DFT results

| compound | case | functional | remark | result |
|---|---|---|---|---|
| clean RuAl(110) | C atom (bonded to 3 H and C; one of 2 alike) of intact adsorbed SiH3(NEt2), 1.00 nm⁻² coverage | r2SCAN on r2SCAN+rVV10 geometries | at best metastable, as a reacted form is lower | Bader charge of C (ground state) -0.01 e; Bader charge of C (with the core hole, counting its charge) -1.15 e; adsorbate's gain of Bader electrons with the core hole (which overstates the charge transfer) 0.37 |
| aqueous complexation reaction Co(CH2N5)(H2O)5⁺ + CH2N5⁻ = Co(CH2N5)2(H2O)4⁰ + H2O | ligand, in any protonation state: 5-aminotetrazolate | ωB97M-V/SMD//B3LYP-D4 with 12 explicit outer waters | this method missed its lab check; the method's mean absolute error on like measurements is 1.8 log units | log10 of the binding constant at 25 °C 0.2; standard Gibbs energy of reaction at 25 °C -0.9 kJ/mol |